DFT results

We ran TASK on MgBe2Zn2Te5 in R3m and found that its orientationally averaged effective hole mass (harmonic average) is 0.353 m_0. When Lu2Se3 in P-3m1 is calculated with r2SCAN+SOC, the atomic volume is 28.0 Å^3/atom. When ordered Cd2SnSe0.5Te2.5 in P3m1 is calculated with DFT (PBEsol), the atomic volume is 27.4 Å^3/atom. We ran PET-OMAD-S (machine-learned potential) on CrB-type strontium monosilicide and found that its Hill-averaged shear modulus G_H is 28.13 GPa, its Young's modulus (Voigt–Reuss–Hill average) is 69.25 GPa, its highest Γ-point phonon frequency of the simulation cell is 355.1 cm^-1, its VRH Poisson's ratio is 0.231, its longitudinal wave speed c_L in a polycrystal is 4.729 km/s and its v_t (polycrystal) is 2.798 km/s. When MgZnSi2Sb4 in I-4 is calculated with DFT (PBEsol), the ΔH_f is 0.03 eV atom⁻¹. When C2 V2 W1 in R-3m is calculated with DFT (r2SCAN), the density of states within about 0.2 eV of the Fermi energy is 0.701 states/eV per atom. We ran r2SCAN+D3(BJ) on Hf2 S2 Se2 Te2 Zr1 in C2/m and found that its density of states within about 0.4 eV of the Fermi energy is 0.153 states/eV per atom and its mixing enthalpy with respect to C2/m Hf2ZrS2Se4 and C2/m Hf2ZrS2Te4 is 3.550 meV atom⁻¹. When Mg5 Se3 Te3 Zn1 in R3 is calculated with DFT (PBEsol), the ε_∞ (isotropic average) is 5.664, the n_avg (long-wavelength limit, mean over directions) is 2.380 and the Δn (n_e − n_o) is 0.019. When Ag1 As1 Ba2 O6 in I4/m is calculated with DFT (PBEsol) (remark: without LO-TO splitting), the maximum zone-center phonon frequency (no LO-TO splitting) is 640 cm^-1. We ran DFT (PBEsol) on Al2 Cu1 P1 Se2 in I-4m2 and found that its c13 is 62.87 GPa, its c33 is 104.9 GPa, its c44 is 42.61 GPa, its VRH Poisson's ratio is 0.315, its longitudinal wave speed c_L in a polycrystal is 5.498 km/s and its v_t (polycrystal) is 2.860 km/s. When O4 Sc1 Y1 in Cm is calculated with DFT (r2SCAN) (remark: doubtful), the orientationally averaged effective hole mass (harmonic average) is 1.942 m_0. When antipolar orthorhombic hafnium dioxide is calculated with MS-PBEl, the ΔH_f is -3.48 eV atom⁻¹. In experiments on HfO2 (phase not stated), the formation enthalpy is -1136 kJ/mol. When Br6 Ge1 Na2 Sr1 in R3 is calculated with DFT (PBEsol), the bulk modulus is 22 GPa. We ran vdW-DF on B2 Fe3 Ni1 in Fmm2 and found that its total magnetic moment per atom is 1.06 μ_B/atom. When Cu1 Mg1 Rh1 Zr1 in F-43m is calculated with DFT (r2SCAN), the atomic volume is 16.3 Å^3/atom. When chromium diphosphide in P-6m2 is calculated with BEEF-vdW, the c44 is 94.03 GPa, the VRH Poisson's ratio is 0.264, the longitudinal wave speed c_L in a polycrystal is 7.290 km/s, the v_t (polycrystal) is 4.127 km/s and the Debye temperature Θ_D from the average sound velocity is 560.1 K. We ran MACE-MPA-0 (machine-learned potential) on Pt2P3N in P21 and found that its bulk modulus is 143 GPa. We ran DFT (PBEsol) on Nb2 Pd1 Pt5 in C222 and found that its longitudinal wave speed c_L in a polycrystal is 4.999 km/s, its v_t (polycrystal) is 2.602 km/s and its Debye temperature Θ_D from the average sound velocity is 349.0 K. We ran DFT (r2SCAN) on ordered AlP0.6Sb0.4 in R3m and found that its crystallographic density D_x is 3.280 g cm⁻³, its average nearest-neighbor distance is 2.443 Å, its a is 4.065 Å, its c-axis lattice parameter is 50.04 Å and its mean bond length between the Al site and its 4 nearest neighbours is 2.497 Å. When Au1 C2 Na1 in P4/mmm is calculated with hybrid DFT (HSE06), the atomic volume is 18.8 Å^3/atom. When ZnBiI in Cmcm (+1.6% uniaxial strain along [001], other dimensions held) is calculated with HSE06+D3(BJ), the calculated smallest valence-to-conduction band gap at the same k-point is 0.416 eV. When Cs1 S2 Sc1 in P63/mmc is calculated with DFT (PBEsol) (remark: without LO-TO splitting), the maximum zone-center phonon frequency (no LO-TO splitting) is 356 cm^-1. When K2 Na2 S3 Se1 Zr1 in Cm is calculated with MACE-MPA-0 (machine-learned potential) (remark: doubtful: the cells may differ in a second way, such as a distortion that only some of them made, so their differences needn't come from the stated change), the atomic volume is 34.8 Å^3/atom. When Ba1 Ca1 O1 Te1 in P63mc is calculated with hybrid DFT (HSE06), the frequency of the lowest Γ-point optical mode (negative values denote imaginary frequencies) is 46.81 cm^-1.